Simulation summary

With HSE, we obtain for the (v_{O} + Nb_{Hf}) complex in monoclinic hafnium(IV) oxide (charge -1, spin 1, on the O site with 4 Hf at a mean 2.20 Å, about C1 symmetry, nucleus: Hf with 6 O at 2.07 to 2.20 Å, 3.27 Å from the atom with the most spin) (remark: hardly checked against measurements for such a metal; the isotropic part lacks core polarization) a principal ¹⁷⁷Hf hyperfine value (smallest in size) of -8.03 MHz, a principal ¹⁷⁷Hf hyperfine value (middle in size) of -10.4 MHz and a principal ¹⁷⁷Hf hyperfine value (largest in size) of -12.6 MHz.